DFT results

Crystal & Space group & Case & Method & Remark & Result \\
\hline
MoO2I adsorbed on Mo(110) precovered with 8.9 C per nm² & - & 1.12 nm² cell & optB88-vdW//rev-vdW-DF2 & the same calculation in rev-vdW-DF2 missed its lab check on clean surfaces; the surface itself rearranges; the layer rearranges into a higher form than its reference, and a lower one may exist; the layer has a lower arrangement that the search missed; may include a further rebuilding of the surface & adsorbate binding energy (negative = attractive) -6.24 eV \\
PH$_3$ precursor or reactant on an unpassivated cubic TaN (100) surface, distorted & - & molecular adsorbate, areal density 0.65 nm⁻² & rev-vdW-DF2 & the thin slab distorts; the surface is metastable, as it has a lower form & length of the shortest adsorbate-to-surface P-Ta bond 2.58 Å \\
amorphous 2:1:1 indium-gallium-zinc oxide & - & O atom (bonded to 2 In, 1 Ga and 1 Zn; 3.34 Å from the defect) at an O vacancy holding one H (charge +1; as H on metal; the missing O was bonded to 2 Ga and 1 Zn; nearest metals Ga at 1.9 Å, Zn at 1.9 Å, Ga at 2.4 Å, Ga at 2.4 Å and Ga at 3.4 Å) & HSE06 on r²SCAN geometries & such values missed their lab check; a learned potential made the glass & ¹⁷O QCC (C_Q) 2.64 MHz \\
rhenium & P6$_3$/mmc & substitutional titanium dopant & DFT-r2SCAN & not checked against measurements & solution energy of Ti relative to bulk Ti 0.25 eV \\
neutral Mg atom interacting with a neutral Ca atom in vacuum & - & lowest-lying state found, measured from the free-atom dissociation limit & scalar-relativistic MP2 & not checked against measurements & interatomic potential at 0.4 Å 1120.9 eV; interatomic potential at 0.45 Å 811.9 eV; interatomic potential at 0.5 Å 597.2 eV; interatomic potential at 0.6 Å 345.0 eV; interatomic potential at 0.7 Å 217.5 eV; interatomic potential at 0.8 Å 147.6 eV \\
a-SiO$_2$ with CH$_3$ bonded to surface Si at 4.1 groups/nm² & - & C atom (bonded to 3 H and O; C-O 1.42 Å; one of 2 alike) of intact adsorbed Hf(OMe)4, adsorbed at a surface density of 0.69 × 10¹⁴ per cm² & PBEsol ΔSCF on r²SCAN+rVV10 geometries & its lab check passed, but had no case like this; one small patch, and a learned potential made the glass & C 1s core ionization energy (relative to the vacuum level of the surface with no adsorbate, calibrated using one experimental peak) 290.62 eV \\
the gas-phase dissociative electron attachment e⁻ + Ru(O2CH)3 → Ru(O2CH)2⁻ + O2CH & - & - & r²SCAN-D4//ωB97X-D3(BJ) & not checked against measurements; a ground state's spin is unsure & reaction threshold energy from thermochemistry at 0 K 2.03 eV \\
gas-phase reaction BH3 → BH + H2 & - & - & CCSD(T)//ωB97M-V & not checked against measurements & ΔH‡_298K for a single step 343.8 kJ mol⁻¹ \\
hydrogenated amorphous silicon carbide (SiC:H) with 42% H (modelled as Si40C44H60) & - & reaction Si-CH3 + HCl → Si-Cl + CH4 of one molecule with one Si-CH3 bond, at one 1.89 Å bond picked for a low product, with the attacked Si bonded to 4 C, and the leaving C to 3 H and 1 Si at angles of 104°, 109° and 122° to the bond & r²SCAN on r²SCAN+rVV10 geometries & the same calculation in r2SCAN+rVV10 missed its lab check on reaction energies; the glass is a bond-switching model & energy of reaction (referenced to the free gas and pristine glass, with the byproduct desorbed to the gas phase, negative when favorable) -1.37 eV \\
a-Al$_2$O$_3$ slab with 7.2 surface OH per nm² & - & MoOCl4 adsorbed on a full inhibitor layer of (dimethylamino)trimethylsilane (bound by SiMe3(NMe2) + H* → SiC3H9* + C2H7N; 2.7 per nm²), less one molecule per cell,, 1.11 nm² supercell & r²SCAN+rVV10 & one patch of a glass that a learned potential made; the slab has a lower form & shortest Cl–H distance between the molecule and the surface (Cl in the molecule, H in the surface) 2.39 Å; height of the precursor's Mo relative to the undisturbed layer's topmost non-H atom -0.4 Å; Q$_{Bader}$(adsorbate) -0.06 e \\
germanium-doped ZrO$_2$ in the polar Pca2_1 phase, Ge on 9.38% of cation sites & - & zero external stress, one special quasi-random Zr$_{29}$Ge$_3$O$_{64}$ cell, domain-wall-free switching with interchange of the spacer and polar layers & DFT-PBEsol & the same calculation in r2SCAN+rVV10 missed its lab check; the polar phase is strongly distorted; real films switch at far lower fields & homogeneous-switching coercive field from the path's steepest slope, forward 4.9 MV/cm; homogeneous-switching coercive field from the path's steepest slope, backward 5.1 MV/cm \\
amorphous In-Ga mixed oxide with a molar In-to-Ga ratio of 1:2 & - & In atom (neighbours O at 2.08, 2.14, 2.20, 2.30 and 2.57 Å; H at 1.77 Å; nearest metal Ga at 3.05 Å; 1.77 Å from the defect) at an O vacancy holding one H (charge -1; as H on metal; the missing O was bonded to 4 In; nearest metals In at 2.0 Å, In at 2.1 Å, In at 2.2 Å, In at 2.8 Å and Ga at 3.3 Å) & LAK ΔSCF on r²SCAN geometries & not checked against measurements; a learned potential made the glass; metals trap two of the electrons, and in HSE06 such forms are almost never as stable as charge +1; without the cell's charged background, about 0.2 eV higher per unit of positive charge & In 3d core-level shift (CLS) from the mean In binding energy in the pristine film -0.35 eV \\
LuOs2Si2 & I4/mmm & - & r²SCAN + Boltzmann transport & this method missed its lab check & phonon-limited electrical resistivity along a at 373 K 28.0 μΩ·cm; electrical resistivity due to phonon scattering at 373 K, current along c 22.6 μΩ·cm; phonon-limited electrical resistivity at 373 K, averaged over directions 25.9 μΩ·cm \\
PtCaAs & I4$_1$md & structure optimized with r2SCAN & HSE06 + Boltzmann transport with a constant relaxation time & the same calculation in r2SCAN missed its lab check on Hall coefficients for a constant mean free path; a component's sign depends on the scattering that is assumed; so anisotropic that a polycrystal's value can lie far from the mean & weak-field ordinary Hall coefficient at 295 K with the magnetic field along the a axis 5.67 ×10⁻¹⁰ m³/C; R$_H$ (ordinary, B → 0, B ∥ c, T = 295 K, negative if electron-like) -0.174 ×10⁻¹⁰ m³/C; direction-averaged ordinary low-field Hall coefficient R$_H$ at 295 K (negative for electrons) 3.72 ×10⁻¹⁰ m³/C \\
TiN & Fm-3m & randomly placed N vacancies, 2.9 per 100 lattice sites, or 6% of the N sites & DFT-PBEsol & - & root-mean-square displacement of atoms from their ideal lattice positions 0.04 Å; largest principal strain against the perfect crystal at equal volume (in any cell, uncertain by up to 2 points) 0.2 % \\
amorphous Si$_3$N$_4$, surface groups: 4.3 NH$_2$/nm² + 4.3 NH/nm² & - & reaction N-H* + Hf(NO3)4 → N-Hf(NO3)3* + HNO3 at a full inhibitor layer of acetylacetone (enol) (bound by Hacac + NH2* → C5H7O2* + NH3; 3.4 per nm²), less one molecule per cell,, 10 Pa gas pressure, 1.16 nm² cell & transition-state theory on ωB97M-V//r²SCAN+rVV10 & not checked against measurements; from a constrained structure, not a true saddle; its edge-sharing tetrahedra may be unusually reactive; one patch of a glass that a learned potential made; the slab has a lower form; the true top may be higher; with estimated vibrations & base-10 logarithm of the per-site net rate in s⁻¹ at 150 °C, assuming no competing reactions -18.7; base-10 logarithm of the per-site net rate in s⁻¹ at 250 °C, assuming no competing reactions -13.8; base-10 logarithm of the per-site net rate in s⁻¹ at 350 °C, assuming no competing reactions -12.2 \\
aqueous etch step in which H2O, aided by ethylenediamine (en), breaks the Si-O bond of the SiO$_2$ model cluster Si(OSiH$_3$)$_2$(OH)-OSiH$_3$ & - & 1 M etchant, 3 more waters treated explicitly, associative channel & r²SCAN-D4/SMD//B3LYP-D4 & this method missed its lab check & complexation free energy at 25 °C (reactant complex minus separated reactants) -4.9 kJ mol⁻¹; G$_{rel}$ of the Si–O bond-forming, H-transfer transition state TS1 (25 °C, zero at separated reactants) 36.9 kJ mol⁻¹; Gibbs free energy of the first intermediate (adduct) relative to the separated reactants at 25 °C 31.8 kJ mol⁻¹; ΔG(IM2) relative to isolated reactants (adduct, T = 25 °C) 12.2 kJ mol⁻¹; Gibbs free energy of TS3 (Si-O bond cleavage) relative to the separated reactants at 25 °C 37.8 kJ mol⁻¹; Gibbs free energy change from the separated reactants to the product complex at 25 °C -10.3 kJ mol⁻¹ \\
the reaction SiClF2* → SiClF* + F* on Si-terminated MnP-type RhSi(011) (axes b < a < c) & - & - & harmonic transition-state theory on rev-vdW-DF2 & this method missed its lab check on barriers & log10 of the rate constant of the forward reaction in s⁻¹ at 200 °C 10.1; log10 of the rate constant of the forward reaction in s⁻¹ at 300 °C 10.5; log10 of the rate constant of the forward reaction in s⁻¹ at 400 °C 10.8; log10 of the reverse rate coefficient in s⁻¹ per surface site at 300 °C, for unit coverages of the reacting species 7.3 \\
Ru(EtCp)2 adsorbed on bare Ni(111) & - & molecular adsorbate, areal density 1.20 nm⁻² & rev-vdW-DF2 & the same calculation in r2SCAN+rVV10 missed its lab check; partly dissociated, with a bond stretched by over 18% & electronic adsorption energy ΔE$_{ads}$, exothermic negative -1.39 eV \\
diamond cubic silicon & Fd$\bar{3}$m & substitutional manganese dopant, charge state 0, 3 unpaired spins, defect concentration 1e20 cm⁻³ & r²SCAN + T-matrix and Boltzmann transport & this method missed its lab check; leaves out scattering by the defect's spin or reorientation; rough, as its electronic state depends on the k-points; sensitive to a small gap between the defect's levels & mean defect-induced phonon scattering rate at 1 THz 14 ns⁻¹; mean defect-induced phonon scattering rate at 1.5 THz 670 ns⁻¹; mean defect-induced phonon scattering rate at 2 THz 290 ns⁻¹; mean defect-induced phonon scattering rate at 3 THz 300 ns⁻¹; mean defect-induced phonon scattering rate at 4 THz 160 ns⁻¹; mean defect-induced phonon scattering rate at 6 THz 130 ns⁻¹ \\
zinc oxide & P6$_3$mc & IDB*-type inversion domain boundary on the (10$\bar{1}$0) plane, 3% compressive strain normal to the plane, including the work done against the constant normal stress, periodic repeat of 30 Å & TASK on r²SCAN geometries & not checked against measurements & computed band gap of the perfect crystal 2.211 eV \\
gas-phase dissociative electron attachment e⁻ + MoO2Cl(NEtMe) → MoOCl(NEtMe) + O⁻ & - & - & ωB97M-V//ωB97X-D3(BJ) & not checked against measurements; a ground state's spin is unsure & reaction threshold energy from thermochemistry at 0 K 4.79 eV \\
O_N at the 180° (10$\bar{1}$0) domain wall in wurtzite AlN & - & IDB* in the zigzag orientation, -2% equibiaxial strain transverse to the polarization, +1 charge state, 92 Å² of boundary per defect, propagation restricted to a planar wall & r²SCAN+rVV10 & not checked against measurements; uncorrected for its images' field, which can attract the wall & E$_b$ (wall step through the defect, easier direction) 3.570 eV; energy barrier for the domain wall to step through the defect in the harder direction 3.823 eV; overall energy barrier for the domain wall to pass the defect, easier direction 3.970 eV; overall migration barrier of the domain wall past the defect in the harder direction 4.019 eV \\
cubic diamond (carbon) & - & substitutional magnesium dopant, charge +1, spin 3/2, about Td symmetry, nucleus: C with 4 C at 1.49 to 1.55 Å, 1.49 Å from the atom with the most spin, mean of 12 alike & r²SCAN on HSE06 geometries & - & Voronoi spin population of the atom 0.009 electrons \\